When In4AuSbAs4 (space group Imm2) is calculated with DFT-LDA (remark: doubtful: it includes the strain energy of another functional's geometry), the formation energy referenced to the Imm2 phases of In4AuSb5 and In4AuAs5 is -15.74 meV atom⁻¹.